- C on O's site near the interface of amorphous HfO2 on amorphous In3GaZn2O8, 0.5 Å into the amorphous In3GaZn2O8 from interface 1: TASK (remark: one site in one model; the glass itself may hold the carrier; the defect moves or rebonds away from this site; includes a wider rearrangement of the stack; the same calculation in HSE06 missed its lab check) (+6/+2) charge transition level above the a-In3GaZn2O8 VBM 1.78 eV